Simulation summary

## CH(CH2CH3)CH2CH2CH2CH2CH2 ring adsorbed on Ru(10-15)
detailed balance with unit sticking on rev-vdW-DF2 results
remark: this method missed its lab check on binding energies
log10 k_des(200 °C) in s⁻¹: 4.8
log10 k_des(300 °C) in s⁻¹: 7.0
log10 k_des(400 °C) in s⁻¹: 8.4

## intermetallic CaRhSn2 (Cmcm), r2SCAN structure, axes a < c < b
DFT (PBEsol) results
Sharvin conductance per unit area through the (001) plane: 0.392 ×10¹⁵ S/m²
Sharvin conductance per unit area through the (100) plane: 0.463 ×10¹⁵ S/m²
Sharvin conductance per unit area through the (010) plane: 0.326 ×10¹⁵ S/m²
Sharvin conductance per unit area through the (110) plane: 0.453 ×10¹⁵ S/m²
Sharvin conductance per unit area through the (101) plane: 0.454 ×10¹⁵ S/m²
Sharvin conductance per unit area through the (011) plane: 0.394 ×10¹⁵ S/m²

## loss of one I atom from adsorbed Ti(NH3)I4 to the N/Ti-terminated TiN(100) surface, leaving Ti(NH3)I3* and I*
rev-vdW-DF2 results
remark: this method missed its lab check
energy barrier for the surface reaction from the adsorbed initial state: 0.51 eV

## gas-phase reaction Ti(MeCp)(OiPr)3 → Ti(MeCp)(OH)(OiPr)2 + propene
PBE0-D3(BJ) results
remark: not checked against measurements
ΔH_298K for the reaction: 82.5 kJ mol⁻¹
reaction entropy at 298 K and 1 bar: 181 J/(mol K)

## loss of one H atom from adsorbed CH3C(CH2)NC to the Ni/Si-terminated NiSi(111) surface, leaving CH3C(CH)NC* and H*
optB88-vdW//rev-vdW-DF2 results
remark: the same calculation in rev-vdW-DF2 missed its lab check; the surface itself rearranges; the barrier may be far too high, as the path may not begin at the reactant's lowest pose
energy barrier for the surface reaction from the adsorbed initial state: 1.48 eV

## α-cristobalite SiO2(101) with 4.9 NH2 per nm², etch step (*O)3Si(NH2) + HF(g) + NH3(g) → (*O)2SiF(NH2) + *OH + NH3(g) (HF breaking the Si-O back bond, with NH3 as the proton's relay), 1.63 nm² cell
transition-state theory on rev-vdW-DF2//r2SCAN+rVV10 results
remark: r2SCAN+rVV10 missed its lab check on barriers; the products lie above the transition state; the surface is metastable, as it has a lower form
log10 of the elementary-step rate constant in s⁻¹ from the adsorbed state at T = 25 °C: -6.0
log10 of the elementary-step rate constant in s⁻¹ from the adsorbed state at T = 250 °C: 1.5
log10 of the elementary-step rate constant in s⁻¹ from the adsorbed state at T = 600 °C: 5.5

## gas-phase reaction V(NtBu)(OMe)3 → V(NtBu)(OMe)2 + OMe
a collision-limit estimate on CCSD(T)//PBE0-D3(BJ) results
remark: not checked against measurements
maximum possible log10 k∞ at 200 °C, k∞ in s⁻¹: -21.3
maximum possible log10 k∞ at 300 °C, k∞ in s⁻¹: -14.2
maximum possible log10 k∞ at 400 °C, k∞ in s⁻¹: -9.2

## rearranged form of bare C54-TiSi2(001), after adsorbing 15.3 Cl per nm², 1.57 nm² cell
r2SCAN+rVV10 results
remark: a rebuilt layer, which a real surface needn't reach
average Bader atomic charge before the modification, for lifted surface Ti bonded to 5 of the added Cl: 1.25 e
average Bader charge after modification on lifted surface Ti bonded to 5 added Cl: 1.87 e
mean intact Ti–Si back-bond length prior to modification for a raised surface Ti atom that binds 5 added Cl: 2.628 angstrom
average length of the intact Ti–Si back bonds after surface modification (lifted surface Ti bonded to 5 added Cl): 2.592 angstrom

## amorphous Al2O3 with 7.2 F per nm², reaction aniline → NHPh* + H* (by N-H scission), 1.11 nm² cell
r2SCAN+rVV10 results
remark: one patch of a glass that a learned potential made; the slab has a lower form
d_H-O (new bond, product state): 0.97 angstrom
d_N-Al (new bond, product state): 1.80 angstrom

## GaAs (gallium arsenide), Ir_i center, net spin 1 μB at charge 0 and 0 μB at charge -1
HISS results
remark: the carrier changes its orbital on the way; such barriers missed their lab check, and real ones can be far lower
classical electron-capture energy barrier from the crossing of the configuration-coordinate curves, initial charge 0: 0.01 eV
non-radiative electron-capture barrier by Marcus theory, starting from charge state 0: 0.02 eV

## hydroxylated monoclinic HfO2(001), with 7.6 bridging OH per nm², reaction O-H* + AlMe3 → O-AlMe2* + CH4 (first ligand exchange), 1.06 nm² cell
transition-state theory on HSE06-D3(BJ)//r2SCAN+rVV10 results
remark: r2SCAN+rVV10 missed its lab check on barriers
log10 surface reaction rate constant (s⁻¹, from the adsorbed state, 100 °C): 7.6
log10 surface reaction rate constant (s⁻¹, from the adsorbed state, 200 °C): 8.9
log10 surface reaction rate constant (s⁻¹, from the adsorbed state, 300 °C): 9.7
log10 surface reaction rate constant (s⁻¹, from the adsorbed state, 400 °C): 10.3

## GaN (gallium nitride), Pt_Ga center, charge 0, spin 3/2, about C3v symmetry, nucleus: N with 3 Ga at 1.93 to 1.94 Å and 1 Pt at 2.10 Å, 2.1 Å from the atom with the most spin, mean of 4 alike
r2SCAN on HSE06 geometries results
remark: in a test radical the isotropic part was over 25% off the all-electron value
a_iso(¹⁴N): 13.1 MHz
b(¹⁴N) in A∥ = a + 2b: 3.23 MHz